gaseous MoO2Cl(OtBu), name: (tert-butoxo)chlorodioxomolybdenum | binary-encounter-Bethe (BEB) theory on G0W0 levels//ωB97X-D3(BJ) (remark: not checked against measurements) | ⟨σ<sub>ion</sub> v⟩ for Maxwellian electrons at kT_e = 2 eV 2.7e-16 m³/s | ⟨σ<sub>ion</sub> v⟩ for Maxwellian electrons at kT_e = 3 eV 2.9e-15 m³/s | ⟨σ<sub>ion</sub> v⟩ for Maxwellian electrons at kT_e = 5 eV 2.4e-14 m³/s | ⟨σ<sub>ion</sub> v⟩ for Maxwellian electrons at kT_e = 10 eV 1.4e-13 m³/s
transition state in the aqueous cleavage of the Si-N bond of Si(CH3)3-NHSiH3 (a cluster model of SiCN) by HF with HCl, 3 further explicit waters, etchant at 1 mol/L, its parts already together, direct path with no adduct; at this point: Si-F forms, Si-N breaks and 2 H transfers | B3LYP-D4/C-PCM | Si(central)–N(leaving) bond length 1.996 Å | abs(ν<sub>imag</sub>) 216 cm⁻¹ | Si-F distance (forming bond) 2.145 Å | ∠(forming bond, bond to LG) 178 degrees
rhombohedral LaAlO3 (R-3c), C migration by the interstitial mechanism, path: the lowest for long-range travel, charge -2 | PBEsol (remark: not checked against measurements) | migration energy barrier 2.20 eV
bare MgO(100), ordered monolayer of the phosphonic acid C12H27O3P (R-PO(OH)2 → RPO3H* + H*, R = dodecyl, H* on a surface anion), 3.25 molecules per nm², 2 per cell | rev-vdW-DF2 (remark: not checked against measurements) | reaction energy per molecule relative to the uncoated surface and gas-phase molecules (negative = favorable) -3.08 eV | areal reaction energy ΔE/A (uncoated surface and gas as reference, ΔE < 0 favorable) -10.0 eV/nm²
amorphous indium gallium zinc oxide with an atomic ratio of In:Ga:Zn = 3:1:1, O atom (neighbours Ga at 1.98 Å (which has 4 O), In at 2.05 Å (4 O), In at 2.06 Å (5 O), Zn at 2.11 Å (4 O); 1.87 Å from the defect) at an O vacancy (charge +2; the missing O was bonded to 3 In and 1 Zn; nearest metals Zn at 2.1 Å, In at 2.3 Å, In at 2.4 Å, In at 2.6 Å and Ga at 3.8 Å) | r²SCAN (remark: such values missed their lab check; a learned potential made the glass) | ¹⁷O NMR quadrupolar coupling parameter C_Q -2.15 MHz | quadrupole asymmetry parameter η 0.53
diamond-cubic germanium (No. 227), C<sub>Ge</sub>–Bi<sub>Ge</sub> pair, overall spin moment 1 μB when the defect charge is 0, 0 μB when it is -1 | DD-r2SCAN (remark: from an extrapolated curve; such values missed their lab check) | E(q = -1, R<sub>eq</sub> of q = 0) − E(q = -1, R<sub>eq</sub> of q = -1) 0.08 eV | Huang–Rhys factor on the q = -1 potential energy surface, starting from the q = 0 structure 5.2
diamond cubic Si (Fd-3m), N on Si's site next to Se on Si's site, charge 0, spin 1/2, about C3v symmetry | HSE06 (remark: the cell is far too small for this state; sensitive to the k-mesh) | combined contribution of all nitrogen atoms to the net spin magnetisation 0.02 electrons | combined contribution of all selenium atoms to the net spin magnetisation 0.03 electrons | combined contribution of all silicon atoms to the net spin magnetisation 0.96 electrons
reaction Ti(CH3CH(CH3)O)4* → Ti(CH3CH(CH3)O)3(CH3C(CH3)O)* + H* on Si/Ti-terminated C54-TiSi2(131) (axes a < b < c) | RPBE//rev-vdW-DF2 | activation barrier relative to the adsorbed reactant 1.54 eV | transition-state energy relative to the gas-phase reactant 0.49 eV
beta-Ga2O3 (C2/m), Ca on Ga's site next to a vacancy of O, charge -1, on the O site with 3 Ga at 1.84 to 1.94 Å and the Ga site with 6 O at 1.94 to 2.07 Å, atom: Ca with 5 O at 2.20 to 2.29 Å, part of the defect | PBEsol ΔSCF on r2SCAN geometries (remark: such values missed their lab check, which had only other elements) | Ca 2p BE shift referenced to the calcium-on-gallium defect with charge -1 0.55 eV
Cu (Fm-3m), cleavage through a sheet of Mn on Cu sites in the (111) plane, 6.03 Mn per nm² or 1 per 3 primitive cells of the plane, neutral cell, cut between atomic planes 2.06 Å apart | r²SCAN (remark: not checked against measurements) | change in the work of rigid separation from the pure host value, per manganese atom -0.03 eV | ideal cleavage strength (rigid separation) 22.0 GPa | relative change in peak traction with respect to the pure crystal -0.4 %
the reaction Al(CH3)3* → Al(CH3)2* + CH3* on Al-terminated Al3Ta(110) precovered with 15.1 F per nm², 1.4 nm² cell | harmonic transition-state theory on optB88-vdW//rev-vdW-DF2 (remark: the same calculation in rev-vdW-DF2 missed its lab check on clean surfaces' barriers; the surface itself rearranges; the layer rearranges into a lower form than its reference; the layer has a lower arrangement that the search missed; counts from the reactant's rearranged layer; the top may be too high, as its layer is in a higher form than the reactant's; the search may have missed a lower arrangement of the layer; may include a further rebuilding of the surface; the path may rise further; only an estimate, as no saddle converged; may be too fast, as any rise to the separated fragments isn't counted) | base-10 logarithm of the forward reaction rate constant in s⁻¹ at 200 °C 4.0 | base-10 logarithm of the forward reaction rate constant in s⁻¹ at 300 °C 5.6 | base-10 logarithm of the forward reaction rate constant in s⁻¹ at 400 °C 6.6
h-BN (P63/mmc), Mg on B's site next to interstitial H, at the measured lattice, charge -1, spin 1/2, about Cs symmetry | r2SCAN on HSE06 geometries (remark: this charge is never the stable one) | combined contribution of all boron atoms to the net spin magnetisation 0.62 electrons | combined contribution of all hydrogen atoms to the net spin magnetisation 0.00 electrons | combined contribution of all magnesium atoms to the net spin magnetisation 0.17 electrons | combined contribution of all nitrogen atoms to the net spin magnetisation 0.20 electrons
RhCl3* scission to RhCl2* + Cl* on Si-terminated RhSi (011) (MnP structure type, axis convention b < a < c) precovered by 20.2 Rh nm⁻², 1.58 nm² of surface per periodic cell | rev-vdW-DF2 (remark: the saddle is mainly another motion than the bond's breaking) | r(Rh···Cl) of the scissile bond in the transition structure 2.54 Å | absolute value of the transition-state imaginary frequency, frozen slab 21 cm⁻¹ | net Bader charge of the adsorbate at the transition state -0.88 e | zero-point energy correction to the forward activation energy -0.01 eV
reaction Si2H6* → 2 SiH3* on Si-terminated tetragonal WSi2(112) precovered with 4.0 N(CH3)2 per nm², periodic surface cell of 1.24 square nanometres | harmonic transition-state theory on rev-vdW-DF2 (remark: this method missed its lab check on clean surfaces' barriers; DFT didn't follow the whole path) | base-10 logarithm of the forward reaction rate constant in s⁻¹ at 200 °C -2.4 | base-10 logarithm of the forward reaction rate constant in s⁻¹ at 300 °C -0.2 | base-10 logarithm of the forward reaction rate constant in s⁻¹ at 400 °C 1.3 | base-10 logarithm of the per-site reverse rate constant in s⁻¹ at 300 °C and unit coverages -3.6 | log10 of the reactive sticking coefficient at 300 °C, neglecting site blocking by the layer -12.9
zinc blende gallium arsenide, V<sub>Ga</sub>–Te<sub>As</sub> pair, charge 0, spin 1, about C3v symmetry, nucleus: Ga with 4 As at 2.45 to 2.46 Å, 4.82 Å from the atom with the most spin, mean of 6 alike | HSE06 (remark: the ground state is unsure; probably depends on the cell's size; the isotropic part lacks core polarization) | isotropic hf interaction constant a of ⁶⁹Ga -5.87 MHz | axial hyperfine coupling constant b of ⁶⁹Ga (with A∥ = a + 2b) 0.13 MHz
amorphous HfO<sub>2</sub> bearing 6.7 OH groups per square nanometer, S atom (in a molecule with no bond to the surface; bonded to 3 O and C) of intact adsorbed MeSO3H, surface concentration Γ = 0.84 nm⁻² | PBEsol ΔSCF on r2SCAN+rVV10 geometries (remark: not checked against measurements; one small patch, and a learned potential made the glass; at best metastable, as a reacted form is lower) | chemical shift ΔE<sub>b</sub> of the S 2p3/2 core level relative to S with 3 O and one C as bonded neighbours in an isolated CH3SO3H molecule -1.66 eV